Calculated properties

Formula; Case; Method; Remark; Result
amorphous InGaZnO4 of low density (5.53 g/cm³); "O atom (of those within 4 Å) whose 1s level changes most at an O vacancy holding one H (charge -1; with two electrons trapped on metals)"; DFT (r2SCAN); "such values missed their lab check; a learned potential made the glass; some sites may ionize in a larger cell; some sites aren't minima in HSE06; some sites include a lasting rearrangement of the glass; most sites are probably less stable than at charge +1"; size of the quadrupole coupling C_Q of ¹⁷O (mean over the 3 sites where it's bonded to 1 In, 1 Ga and 2 Zn) 2.62 MHz
amorphous In-Ga-Zn oxide (In:Ga:Zn = 1:1:2); "O atom (of those within 4 Å) whose 1s level changes most at an O vacancy holding one H (charge -1; with two electrons trapped on metals)"; DFT (r2SCAN); "such values missed their lab check; a learned potential made the glass; most sites may ionize in a larger cell; most sites include a lasting rearrangement of the glass; most sites are probably less stable than at charge +1"; "site-averaged magnitude of C_Q for ¹⁷O (13 sites) 3.65 MHz; unsigned ¹⁷O QCC (C_Q), min. over 13 sites 1.94 MHz; max abs(C_Q) of ¹⁷O over 13 sites 5.41 MHz; spread (1 s.d.) in the absolute value of the nuclear quadrupole coupling constant C_Q of ¹⁷O among 13 sites 1.18 MHz"
amorphous In-Ga-Zn oxide (In:Ga:Zn = 1:3:6); O atom (of those within 4 Å) whose 1s level changes most at interstitial H (charge -1); LAK on r2SCAN geometries; "such values missed their lab check; a learned potential made the glass; some sites include a lasting rearrangement of the glass; most sites probably have a lower form"; "site-averaged magnitude of C_Q for ¹⁷O (16 sites) 3.59 MHz; unsigned ¹⁷O QCC (C_Q), min. over 16 sites 2.16 MHz; max abs(C_Q) of ¹⁷O over 16 sites 5.21 MHz; spread (1 s.d.) in the absolute value of the nuclear quadrupole coupling constant C_Q of ¹⁷O among 16 sites 0.96 MHz; mean magnitude of the ¹⁷O quadrupolar coupling constant C_Q over the 3 sites coordinated by 2 Ga and 1 Zn 4.47 MHz; mean magnitude of the ¹⁷O quadrupolar coupling constant C_Q over the 5 sites coordinated by 1 Ga and 2 Zn 3.64 MHz"